When a (110) slab of monoclinic La2Fe2P2N (C2/m, no. 12) (slab thickness = 6.9 Å) is calculated with r2SCAN+rVV10, the D(E) averaged from about 0.2 eV below to about 0.2 eV above EF is 0.632 states/eV per atom.

We ran r2SCAN+SOC on a (11-20) slab of rhombohedral Ba2CuZn (R3m, no. 160) (slab thickness = 4.5 Å) and found that its D(E) averaged from about 0.2 eV below to about 0.2 eV above EF is 0.882 states/eV per atom.

We ran vdW-DF-C09 on a (100) slab of tetragonal Pt2ZnGa2 (P4/mbm, no. 127) (slab thickness = 10.4 Å) and found that its D(E) averaged from about 0.2 eV below to about 0.2 eV above EF is 0.424 states/eV per atom.

When a (100) slab of orthorhombic Ru3Al2B2 (Cmmm, no. 65) (slab thickness = 7.6 Å) is calculated with GGA-PBEsol, the D(E) averaged from about 0.2 eV below to about 0.2 eV above EF is 0.545 states/eV per atom.